formula  symmetry  case  functional  result
AgCuF6  R-3  -  r2SCAN  formation energy -1.41 eV per atom
NiPdPt₂Si₂  P-4m2  -  HSE06  volume 13.5 Å³ per atom
Hf₂Sb₃Sn  P-4m2  -  PBEsol  density of states within about 0.2 eV of the Fermi level 0.348 states/eV per atom; shear modulus (Hill average) 49.06 GPa; Young's modulus (Hill average) 125.9 GPa; elastic constant C11 147.5 GPa; elastic constant C12 91.27 GPa; elastic constant C13 48.47 GPa
Sc2InN3  P-3m1  +0.5% uniaxial strain along [0001]  LDA  computed band gap 0.90 eV
IrLaZn  P-6m2  -  TM  volume 21.4 Å³ per atom
ScZr₄  I4/m  -  LDA  formation energy 0.01 eV per atom
HfN₄Zr₂  Cm  -  RPA@r2SCAN  formation energy -1.66 eV per atom
PSrZn  C2/m  -  HSE06  lattice constant a 10.29 Å; lattice constant b 4.250 Å; lattice constant c 6.651 Å; density 4.269 g/cm³; mean distance to the nearest neighbour 2.691 Å; β of the conventional cell 100.3 °
Hg₂Mg₂SSeTe₂  Amm2  -  PET-OMat-S (machine-learned potential)  lowest optical phonon at the zone centre (negative if imaginary) 21.33 cm⁻¹
Au₂InY₃  P4/mmm  -  WC  computed band gap 0.00 eV
LaO₄Sc₃Se₄  C2  -  r2SCAN  mean distance from Sc to its 4 nearest neighbours 2.174 Å; mean distance from La to its 4 nearest neighbours 2.415 Å
HfS₄Sn  P3m1  [1-100] axis strained uniaxially by +3%  SCAN0  computed band gap 2.82 eV